InGaZnO₄ (amorphous, low density, 5.24 g/cm³), O atom (bonded to 1 Ga and 3 Zn; to 1 Ga and 2 Zn without the defect; 3.22 Å from the defect) at an O vacancy (charge 0; the missing O was bonded to 1 In, 2 Ga and 1 Zn; nearest metals Zn at 1.7 Å, Ga at 1.8 Å, Ga at 1.9 Å, In at 2.5 Å and Zn at 3.7 Å) / r²SCAN (remark: such values missed their lab check; a learned potential made the glass; the sign means little, as η is near 1) / ¹⁷O quadrupole coupling constant (C_Q): 1.51 MHz / asymmetry ηQ of the quadrupole coupling tensor: 0.96
non-crystalline In-Ga oxide of metal composition In:Ga = 3:1, O atom (bonded to 3 In at 2.08 to 2.24 Å), melt-quench model no. 1, without defects / r²SCAN with semicore states (remark: such values missed their lab check; a learned potential made the glass) / ¹⁷O quadrupole coupling constant (C_Q): -3.88 MHz
amorphous In-Ga-Zn-O (In:Ga:Zn = 4:2:3), O atom (bonded to 3 In and 1 Zn at 2.10 to 2.25 Å), melt-quench model no. 3, without defects / r²SCAN (remark: such values missed their lab check; a learned potential made the glass) / ¹⁷O quadrupole coupling constant (C_Q): 2.71 MHz / asymmetry ηQ of the quadrupole coupling tensor: 0.52
amorphous In-Ga-Zn oxide (In:Ga:Zn = 5:1:6), O atom (bonded to 2 In and 2 Zn at 1.98 to 2.18 Å), defect-free, quenched sample 4 / LAK on r²SCAN geometries (remark: such values missed their lab check; a learned potential made the glass) / ¹⁷O quadrupole coupling constant (C_Q): 3.28 MHz
Ga₂O₃ in the amorphous state, O atom (bonded to 3 Ga; 3.05 Å from the defect) at an O vacancy holding two H (charge +2; as one H on metal and a hydroxyl; the missing O was bonded to 3 Ga; nearest metals Ga at 1.8 Å, Ga at 1.8 Å, Ga at 2.6 Å, Ga at 3.1 Å and Ga at 3.5 Å) / HSE06 on r²SCAN geometries (remark: such values missed their lab check; a learned potential made the glass) / ¹⁷O quadrupole coupling constant (C_Q): 4.32 MHz
amorphous In-Ga-Zn-O (In:Ga:Zn = 2:1:2), O atom (bonded to 2 In and 1 Zn; 3.25 Å from the defect) at an O vacancy holding one H (charge +1; as H on metal; the missing O was bonded to 3 In and 1 Zn; nearest metals Zn at 1.8 Å, In at 2.2 Å, In at 2.4 Å, In at 2.6 Å and In at 3.2 Å) / r²SCAN (remark: such values missed their lab check; a learned potential made the glass) / ¹⁷O quadrupole coupling constant (C_Q): 3.56 MHz / asymmetry ηQ of the quadrupole coupling tensor: 0.64
non-crystalline In-Ga oxide of metal composition In:Ga = 1:5, O atom (bonded to 1 In and 2 Ga; 2.37 Å from the defect) at an O vacancy holding two H (charge 0; as two H on metals; the missing O was bonded to 3 Ga; nearest metals Ga at 2.0 Å, Ga at 2.0 Å, Ga at 2.5 Å, Ga at 3.2 Å and Ga at 3.6 Å) / r²SCAN (remark: such values missed their lab check; a learned potential made the glass; the sign means little, as η is near 1) / ¹⁷O quadrupole coupling constant (C_Q): -4.88 MHz / asymmetry ηQ of the quadrupole coupling tensor: 0.91
non-crystalline Ga-Zn oxide of metal composition Ga:Zn = 1:5, O atom (bonded to 1 Ga and 2 Zn; 2.72 Å from the defect) at an O vacancy (charge +2; the missing O was bonded to 1 Ga and 2 Zn; nearest metals Zn at 2.0 Å, Ga at 2.0 Å, Zn at 2.5 Å, Zn at 3.2 Å and Ga at 3.2 Å) / HSE06 on r²SCAN geometries (remark: such values missed their lab check; a learned potential made the glass) / ¹⁷O quadrupole coupling constant (C_Q): 4.53 MHz